Compound & Space group & Case & Functional & Remark & Result \\
\hline
Ga₂AlAsSb₂ & #6 & Si_Ga (site 3 of 4), 1 in every 8 substituted & r2SCAN & - & a-axis lattice constant 7.370 Å; lattice parameter b 4.252 Å; c lattice constant 10.33 Å; average nearest-neighbor distance at the 4-coordinate dopant site 2.548 Å; relative variation of the volume per atom 0.382 % \\
Hf₂NbPd₉ & #123 & Ti_Hf, 1 in every 4 substituted & r2SCAN & - & a-axis lattice constant 3.956 Å; c lattice constant 11.88 Å; average nearest-neighbor distance at the 12-coordinate dopant site 2.793 Å; relative variation of the volume per atom -0.865 % \\
InAlO₃ & #146 & Zn_Al (site 2 of 2), 1 in every 8 substituted & PBEsol & - & a-axis lattice constant 5.112 Å; c lattice constant 14.93 Å; average nearest-neighbor distance at the 6-coordinate dopant site 2.093 Å; relative variation of the volume per atom 0.785 % \\
TiPd₂In & #194 & - & r2SCAN & - & a-axis lattice constant 4.395 Å; c lattice constant 8.264 Å; density 9.020 g/cm3; average distance from each atom to its closest neighbor 2.667 Å; shortest interatomic distance d_min 2.633 Å \\
B2 MnPd & #221 & Bi_Mn, 1 in every 16 substituted & PBEsol & - & a-axis lattice constant 3.078 Å; average nearest-neighbor distance at the 8-coordinate dopant site 2.748 Å; relative variation of the volume per atom 2.765 % \\
MgTiZn₆ & #123 & - & r2SCAN & - & a-axis lattice constant 3.992 Å; c lattice constant 7.595 Å \\
YAu₂ & #139 & Cd_Au, 1 in every 18 substituted & r2SCAN & - & a-axis lattice constant 3.730 Å; c lattice constant 9.055 Å; average nearest-neighbor distance at the 10-coordinate dopant site 3.047 Å; relative variation of the volume per atom 0.673 % \\
MgCdZn₄O₆ & #143 & Ga_Zn (site 1 of 2), 1 in every 12 substituted & r2SCAN & - & a-axis lattice constant 5.723 Å; c lattice constant 5.295 Å; average nearest-neighbor distance at the 4-coordinate dopant site 1.884 Å; relative variation of the volume per atom 0.547 % \\
V₃B₂ & #127 & Zn_V (12-fold site), 1 in every 18 substituted & r2SCAN & - & a-axis lattice constant 5.699 Å; c lattice constant 3.012 Å; average nearest-neighbor distance at the 12-coordinate dopant site 2.516 Å; relative variation of the volume per atom 0.084 % \\
Ir6Al2B & Fm-3m & - & r2SCAN & - & a-axis lattice constant 7.869 Å; density 16.61 g/cm3; average distance from each atom to its closest neighbor 2.200 Å; shortest interatomic distance d_min 2.034 Å \\
Cu₃Nb₂O₈ & #2 & Cr_Cu (site 1 of 2), 1 in every 6 substituted & r2SCAN & not the ground state & a-axis lattice constant 5.196 Å; lattice parameter b 5.611 Å; c lattice constant 5.884 Å; average nearest-neighbor distance at the 4-coordinate dopant site 1.955 Å; relative variation of the volume per atom -3.236 % \\
A15 V₃Ge & #223 & Cr_V, 1 in every 24 substituted & r2SCAN & - & a-axis lattice constant 4.727 Å; average nearest-neighbor distance at the 14-coordinate dopant site 2.734 Å; relative variation of the volume per atom -0.555 % \\
BaCo2N2 & I4/mcm & B substituting for N, 1 in 12 & r2SCAN & - & a-axis lattice constant 6.054 Å; c lattice constant 9.057 Å; average nearest-neighbor distance at the 3-coordinate dopant site 1.882 Å; relative variation of the volume per atom 1.414 % \\
Hf4SiP & P4/mcc & - & r2SCAN & - & a-axis lattice constant 6.444 Å; c lattice constant 5.219 Å \\
LaIrPtGa₂ & #67 & Ge_Ga (5-fold site), 1 in every 12 substituted & PBEsol & - & a-axis lattice constant 6.062 Å; lattice parameter b 6.069 Å; c lattice constant 10.20 Å; average nearest-neighbor distance at the 5-coordinate dopant site 2.462 Å; relative variation of the volume per atom -0.169 % \\
cubic double perovskite strontium aluminum niobate & - & Zr_Nb, 1 in every 4 substituted & PBEsol & - & a-axis lattice constant 7.802 Å; average nearest-neighbor distance at the 6-coordinate dopant site 2.055 Å; relative variation of the volume per atom 1.429 % \\
Si₂CN₄ & #41 & Ir_Si, 1 in every 8 substituted & HSE06 & - & a-axis lattice constant 7.121 Å; lattice parameter b 5.580 Å; c lattice constant 4.876 Å; average nearest-neighbor distance at the 4-coordinate dopant site 1.968 Å; relative variation of the volume per atom -0.155 % \\
Ta₄RhSn & #97 & - & r2SCAN & - & a-axis lattice constant 6.445 Å; c lattice constant 5.252 Å; density 14.39 g/cm3; average distance from each atom to its closest neighbor 2.722 Å; avg. distance from Sn to its 10 NNs 2.747 Å \\
Sc₃TiN₄ & #65 & - & r2SCAN & - & a-axis lattice constant 6.262 Å; lattice parameter b 8.831 Å; c lattice constant 3.122 Å \\
Mn3Ge2 & R-3m & - & PBEsol & - & a-axis lattice constant 4.997 Å; c lattice constant 17.99 Å; density 7.944 g/cm3; average distance from each atom to its closest neighbor 2.459 Å; shortest interatomic distance d_min 2.448 Å \\
Hf₂O & - & (001) thin film, roughly 8 angstroms thick & PBEsol & - & a-axis lattice constant 5.041 Å; lattice parameter b 5.658 Å; average distance from each atom to its closest neighbor 2.170 Å; thickness t measured between outermost atomic centres 6.079 Å \\
Ca₃SiO & #74 & As_O, 1 in every 6 substituted & r2SCAN & - & a-axis lattice constant 6.813 Å; lattice parameter b 9.652 Å; c lattice constant 6.829 Å; average nearest-neighbor distance at the 6-coordinate dopant site 2.645 Å; relative variation of the volume per atom 8.232 % \\
Ti₂NbN₃ & #71 & W_Ti, -2% equibiaxial strain parallel to (010), W doping level 25% & PBEsol & - & a-axis lattice constant 2.951 Å; lattice parameter b 4.373 Å; c lattice constant 8.889 Å; average nearest-neighbor distance at the 6-coordinate dopant site 2.137 Å; relative variation of the volume per atom 1.731 % \\
BaIr₈P₄ & #2 & - & r2SCAN & - & a-axis lattice constant 3.962 Å; lattice parameter b 7.605 Å; c lattice constant 7.607 Å \\
MgGa₂SnO₆ & #146 & - & r2SCAN & - & a-axis lattice constant 5.126 Å; c lattice constant 13.77 Å \\
MoPt₅ & - & (010) thin film, roughly 12 angstroms thick & PBEsol & - & a-axis lattice constant 3.883 Å; lattice parameter b 3.927 Å; average distance from each atom to its closest neighbor 2.691 Å; thickness t measured between outermost atomic centres 9.584 Å \\
YLu₂ScO₆ & #146 & - & r2SCAN & - & a-axis lattice constant 5.595 Å; c lattice constant 14.74 Å \\
Au₅Ag₅Al₂ & #12 & - & r2SCAN & - & a-axis lattice constant 13.15 Å; lattice parameter b 4.391 Å; c lattice constant 8.333 Å \\
Ag₃In & #12 & Sn_In, 1 in every 8 substituted & r2SCAN & - & a-axis lattice constant 5.907 Å; lattice parameter b 5.903 Å; c lattice constant 8.929 Å; average nearest-neighbor distance at the 12-coordinate dopant site 2.974 Å; relative variation of the volume per atom 0.334 % \\
Mg₅CuNi₂O₈ & #123 & - & r2SCAN & doubtful & a-axis lattice constant 4.193 Å; c lattice constant 8.361 Å \\
Sc₂ZrGaN & #123 & - & r2SCAN & - & a-axis lattice constant 4.354 Å; c lattice constant 4.447 Å \\
ordered Si₀.₅Ge₀.₅ & #11 & - & r2SCAN & - & a-axis lattice constant 5.544 Å; lattice parameter b 3.925 Å; c lattice constant 7.844 Å; conventional-cell β 90.03 ° \\